## InGaMgO₄ in R3m, -1.5% biaxial strain parallel to (0001)
PBEsol results
static dielectric constant ε_0: 10

## CsNaSe in P4/nmm
PBE results
static dielectric constant ε_0: 10

## ordered Ba₀.₅Ca₀.₅FCl in P4mm
LDA results
static dielectric constant ε_0: 11

## Sc2InAlN4 in P2/m
PBE results
static dielectric constant ε_0: 63

## Al₃PAs₂ in I4̄m2
PBEsol results
static dielectric constant ε_0: 11

## hexagonal La₂O₃ in P3̄m1, +3% biaxial strain parallel to (0001)
PBE results
static dielectric constant ε_0: 38
lab value: unstrained La2O3 (P-3m1): static permittivity 30 (approximate value)

## HfTiZr2O8 in I-42m, +1.5% biaxial strain in the (001) plane
PBEsol results
static dielectric constant ε_0: 43

## ordered Mg₀.₅Zn₀.₅O in R3̄m
PBEsol results
static dielectric constant ε_0: 16

## ordered Hf₀.₅Zr₀.₅O₂ in P4̄m2
PBE results
remark: doubtful
static dielectric constant ε_0: 138
lab value: Hf0.5Zr0.5O2 (alloy, Pca21): static permittivity 33.66 (at 100 kHz, 12 nm ALD ferroelectric film between TiN electrodes, annealed at 500 °C, from butterfly-shaped voltage sweep, capacitance-voltage)

## ordered AlP₀.₅As₀.₅ in R3m, pressurized to 0.5 GPa
PBE results
static dielectric constant ε_0: 11

## ceria (CeO₂) in Fm3̄m
PBE results
static dielectric constant ε_0: 32
lab value: static permittivity 26 (bulk)

## geikielite (MgTiO₃) in R3̄
PBE results
static dielectric constant ε_0: 20
lab value: static permittivity 17 (ceramic, at 1 MHz)

## RbLaS₂ in R3̄m, -2.4% biaxial strain parallel to (101̄0)
PBEsol results
static dielectric constant ε_0: 12

## scheelite ThGeO₄, +1.5% biaxial strain parallel to (001)
PBEsol results
static dielectric constant ε_0: 20

## ordered Ga₀.₅Al₀.₅P in P3m1, under uniaxial strain of +1.5% in the [112̄0] direction, other dimensions fixed
PBE results
static dielectric constant ε_0: 12

## t-ZrO₂
PBEsol results
static dielectric constant ε_0: 50
lab value: static permittivity 26 (tetragonal, ceramic, 298 K, at 100 kHz)